Simulation summary

[r2SCAN meta-GGA] TaNbN2 [Imm2]: electronic DOS in a window of about ±0.4 eV centered on the Fermi energy = 0.066 states/eV per atom
[DFT (PBEsol)] In2PSb [R3m]: polycrystalline shear modulus in the Voigt-Reuss-Hill approximation = 23.77 GPa, polycrystalline Young's modulus (Hill) = 61.79 GPa, C11 = 86.10 GPa, C12 = 35.52 GPa, C13 = 30.22 GPa, C33 = 98.50 GPa